First-principles data

* WMoN2 [Pmm2]: LDA DOS near E_F (about ±0.2 eV) 0.521 states/eV per atom, mean Fermi velocity ⟨v_F⟩ 5.260 10⁵ m/s
* Nb2Se5 [#139]: r2SCAN DOS near E_F (about ±0.2 eV) 0.497 states/eV per atom
* Pb2Rh3S2 [#166], -2% biaxial strain in the (0001) plane: PBEsol DOS near E_F (about ±0.2 eV) 0.475 states/eV per atom, E_strained − E_unstrained 10.34 meV atom⁻¹, average in-plane normal stress (+ tensile, − compressive) -4.685 GPa
* Sn2InAgLi4 [#166]: PBE DOS near E_F (about ±0.2 eV) 0.316 states/eV per atom
* YTaReZn [F-43m], on the lattice of ScTaReZn: PBEsol DOS near E_F (about ±0.2 eV) 0.710 states/eV per atom, mean Fermi velocity ⟨v_F⟩ 3.478 10⁵ m/s
* Sn3Sb2 [#224], -1% biaxial strain in the (001) plane: WC (remark: doubtful: the k-mesh, or the interpolation on it, may be too coarse) DOS near E_F (about ±0.2 eV) 0.319 states/eV per atom
* ZnHf3 [#25], on the lattice of Ti3Zn: PBE DOS near E_F (about ±0.2 eV) 0.742 states/eV per atom, mean Fermi velocity ⟨v_F⟩ 2.766 10⁵ m/s
* RbW2O6 [Fm-3m]: vdW-DF-cx DOS near E_F (about ±0.2 eV) 0.147 states/eV per atom
* ZnSbBiO [#129], at 3 GPa: r2SCAN DOS near E_F (about ±0.2 eV) 0.265 states/eV per atom
* In3Ag3Mg2 [#187]: PBEsol DOS near E_F (about ±0.2 eV) 0.296 states/eV per atom
* B2 GaNi [#221]: PBEsol DOS near E_F (about ±0.2 eV) 0.458 states/eV per atom, mean Fermi velocity ⟨v_F⟩ 6.661 10⁵ m/s
* Pb2CGe [P3m1], at 8 GPa: LDA DOS near E_F (about ±0.2 eV) 0.329 states/eV per atom
* NiCoLa2Te6 [#148]: PBE DOS near E_F (about ±0.2 eV) 0.607 states/eV per atom
* BiInNi3 [#187]: r2SCAN+rVV10 DOS near E_F (about ±0.2 eV) 0.614 states/eV per atom
* AgNiIn2 [Pmm2], at 16 GPa: LDA DOS near E_F (about ±0.2 eV) 0.363 states/eV per atom, mean Fermi velocity ⟨v_F⟩ 7.564 10⁵ m/s
* MoVN2 [#194]: PBEsol DOS near E_F (about ±0.2 eV) 0.302 states/eV per atom